Computed values

r2SCAN predicts that K on Sc's site in ScAl7N8 in Cm (an ordered alloy) has a distance from the K atom to its nearest neighbour, N (charge -1) of 2.25 Å and a displacement of the K atom from the lattice site (charge -1) of 0.26 Å.